Q: What does TASK give for a near-interface V_O–F defect in the m-HfO₂(001)/a-SiO₂ stack (0.7 Å into the monoclinic HfO2 from interface 1) (remark: one site in one model; its rebonding leaves an atom further out short of a bond; the same calculation in HSE06 missed its lab check)?
A: The Et − EV (+1/-1, m-HfO₂) is 4.55 eV.